formula; symmetry; case; functional; remark; result
monoclinic Cu-Al compound CuAl; C2/m; (3 1 0)-oriented surface, outer planes as cut: Al/Al/Al/Cu at depths of 0.0/0.1/0.2/0.5 Å, axes: 12.1 × 4.1 × 6.9 Å; r²SCAN+rVV10//rev-vdW-DF2; not checked against measurements; E_surf (at mid-range chemical potentials) 1.74 J/m²
ligand-exchange pathway from NbCl5 + Al(CH3)3 to Nb(CH3)Cl4 + Al(CH3)2Cl in the gas phase; -; -; ωB97X-D3(BJ); -; "ΔSTS (298 K, 1 bar, singlet, step 2 of 2, vs. separated reactants) -185.4 J/(mol K); change in zero-point energy from the free reactants to the transition state of step 2 of 2 on the singlet surface 8.5 kJ/mol"
dissociative (e,2e) ionization of gas-phase Sb(OH) to OH⁺ and neutral Sb; -; -; r²SCAN-D4//ωB97X-D3(BJ); not checked against measurements; thermochemical threshold at 0 K 16.04 eV
metal-insulator-metal stack (amorphous HfO2, TaN(001) electrodes, O excess of 4.8 atoms/nm²); -; "N atom (bonded to 2 Ta at 1.98 to 2.04 Å and 1 Hf at 2.08 Å; 1.2 Å from the defect's centre; 1.5 Å into the amorphous HfO2 from the electrode's outer plane) at an O vacancy (2.0 Å into the amorphous HfO2 from the electrode's outer plane) in a stack"; PBEsol ΔSCF on r²SCAN geometries; "atoms' shifts narrowly missed their lab check; one small model of the interface; the stack has a lower, rebuilt form; includes a wider rearrangement of the stack; atoms move off their sites; a lower structure may be missing"; "ΔBE (N 1s, same atom, with defect minus without) -1.24 eV; initial-state N 1s binding energy shift relative to the same atom in the defect-free structure -1.35 eV; N 1s chemical shift due to final-state effects, relative to the same atom in the defect-free system 0.11 eV"
gas-phase reaction AlMe2(OiPr) → AlHMe2 + Me2CO; -; -; PBE0-D3(BJ); not checked against measurements; "ΔH_298K for the reaction 189.8 kJ/mol; entropy of reaction at 298 K and 1 bar 172 J/(mol K)"
the reaction Ti(N(CH3)2)4(g) + Al(C2H5)3(g) → TiAl(s) + 2 HN(CH3)2(g) + 2 CH3NCH2(g) + 3 C2H4(g) + 3/2 H2(g); -; -; RPBE//rev-vdW-DF2; this method missed its lab check, putting depositions too far uphill; "ΔEel for the reaction 4.81 eV; Gibbs free energy of reaction at 200 °C and 1 bar partial pressure of each gas 0.00 eV; Gibbs free energy of reaction at 300 °C and 1 bar partial pressure of each gas -0.88 eV; Gibbs free energy of reaction at 400 °C and 1 bar partial pressure of each gas -1.75 eV"
Ce-doped polar orthorhombic ZrO2 (Pca2₁) with Ce on 12.5% of cation sites; -; (111) thin film under 0% epitaxial strain, equal biaxial, one Zr28Ce4O64 SQS supercell, single-domain, Cartesian 1 along the longest lattice vector of the polar cell, 3 along +P with fluorite as the zero of polarization; LDA; not checked against measurements; substrate-clamped piezoelectric constant d33,f in the out-of-plane direction -1.75 pm/V
4H-SiC; P63mc; point defect Be_C, at the k site of C, total magnetic moment 3 μ_B for q = +1 and 2 μ_B for q = 0; HSE06; "one charge is never the lowest (negative U); the same atoms are lower as another defect; the spin is unsure; such energies were too low in their lab check"; "vertical emission energy for radiative capture of an electron by the defect in charge state +1 1.56 eV; vertical optical transition energy for electron ionization at q = 0 2.48 eV; vertical transition energy for radiative hole capture, initial charge state 0 0.67 eV; Franck-Condon photoionization energy for hole release from charge +1 1.58 eV"